DFT results

| compound | symmetry | case | theory | high-frequency dielectric constant used as input to AMSET |
|---|---|---|---|---|
| Cu2Al2TeS3 | C2 | - | perturbation theory (r2SCAN) | 6.7 |
| Zn5Se4S | I-4 | temperature: 900, bands: hse06, carriers: holes, doping: 19 | perturbation theory (r2SCAN) | 6.2 |
| epsilon-indium sulfide | - | temperature: 300, bands: hse06, carriers: holes, doping: 19 | perturbation theory (r2SCAN) | 7.9 |
| BiInSe3 | P21/m | - | perturbation theory (r2SCAN) | 11.6 |
| Sb2SeS2 | R-3m | - | perturbation theory (r2SCAN) | 17.4 |
| ZrSnSe4 | P-3m1 | temperature: 900, bands: hse06, carriers: electrons, doping: 19 | perturbation theory (r2SCAN) | 8.8 |
| triclinic Na3InO3 | P-1 | - | perturbation theory (r2SCAN) | 3.1 |
| CuGa5Te8 | P-42m | temperature: 600, bands: hse06, carriers: holes, doping: 19 | perturbation theory (r2SCAN) | 10.7 |
| cubic LiGaSi | F-43m | - | perturbation theory (r2SCAN) | 17.4 |
| hexagonal cadmium telluride | - | - | perturbation theory (r2SCAN) | 7.3 |
| tetragonal CuBe2GaS4 | I-42m | - | perturbation theory (r2SCAN) | 6.0 |
| rhombohedral Y3ScO6 | R-3 | - | perturbation theory (r2SCAN) | 3.9 |
| tetragonal AgCuCdSiTe4 | I-4 | - | perturbation theory (r2SCAN) | 10.3 |
| tetragonal NaGaS2 | I-42d | - | perturbation theory (r2SCAN) | 4.3 |
| orthorhombic AgPS | Pnma | - | perturbation theory (r2SCAN) | 9.1 |
| cesium silver bismuth chloride double perovskite | Fm-3m | - | perturbation theory (r2SCAN) | 3.8 |